Calculated properties

Task: estimate the AM05 result for Cd₃MgS₂Te₂ (R3m) (remark: doubtful: it includes the strain energy of another functional's geometry).
Answer: formation energy per atom -0.57 eV per atom

Task: estimate the PET-OMat-S (machine-learned potential) result for CoAuCu₃In (P3m1).
Answer: formation energy per atom 0.12 eV per atom

Task: estimate the rev-vdW-DF2 result for Sc2Rh4ZnAl (R-3m) (remark: doubtful: it includes the strain energy of another functional's geometry).
Answer: formation energy per atom -0.94 eV per atom

Q: What does SOGGA11 give for Pt₅NiSb (P4/mmm)?
A: The formation energy per atom is -0.18 eV per atom.

Task: estimate the DFT (PBEsol) result for TaMnNi₂ (I4/mmm).
Answer: formation energy per atom -0.22 eV per atom

Task: estimate the MACE-MPA-0 (machine-learned potential) result for CoRh (P4/nmm).
Answer: formation energy per atom 0.06 eV per atom

Task: estimate the DFT (r2SCAN) result for Bi₄SnTe₄ (C2/m).
Answer: formation energy per atom -0.14 eV per atom

Task: estimate the DFT (LDA) result for MoRuCo (Amm2) (remark: doubtful: it includes the strain energy of another functional's geometry).
Answer: formation energy per atom 0.02 eV per atom

In experiments on Cu2SnTe3 (phase not stated), the formation enthalpy is -118.7 kJ/mol (298 K, EMF).
Task: estimate the r2SCAN+SOC result for Cu₂SnTe₃ (Imm2) (remark: doubtful: it includes the strain energy of another functional's geometry).
Answer: formation energy per atom -0.17 eV per atom

Q: What does vdW-DF-cx give for Ta3NbRu3Co (Amm2) (remark: doubtful: it includes the strain energy of another functional's geometry)?
A: The formation energy per atom is -0.25 eV per atom.

Q: What does OFR2 give for TlGa₂ (I4/mmm)?
A: The formation energy per atom is 0.14 eV per atom.

Q: What does r2SCAN+D3(BJ) give for ZrSn3S5Te3 (P3m1)?
A: The formation energy per atom is -0.63 eV per atom.

Q: What does PET-OMat-S (machine-learned potential) give for Pb₂SiGe₂ (R3m)?
A: The formation energy per atom is 0.26 eV per atom.

Task: estimate the BEEF-vdW result for cubic lanthanum gallium oxide.
Answer: formation energy per atom -2.68 eV per atom

Q: What does WC give for PbHgS2 (C2/m)?
A: The formation energy per atom is -0.45 eV per atom.

Task: estimate the DFT (PBEsol) result for Sn₃C₆Si₅ (R3m).
Answer: formation energy per atom 0.75 eV per atom